Computed values

Calculations on Ar<sub>i</sub> in YAG (YAG) with hybrid DFT (HSE06) (remark: the guest may have taken a host atom's site; this charge state isn't settled) yield a nearest-neighbour Ar–Al distance, charge state +3 of 2.53 Å and a nearest-neighbour Ar–Al distance, charge state +2 of 2.50 Å. Calculations on Ar<sub>i</sub> in Al<sub>8</sub>SbAs<sub>7</sub> in F-43m (chemically ordered alloy) with hybrid DFT (HSE06) yield a nearest-neighbour Ar–Al distance, charge state 0 of 2.62 Å.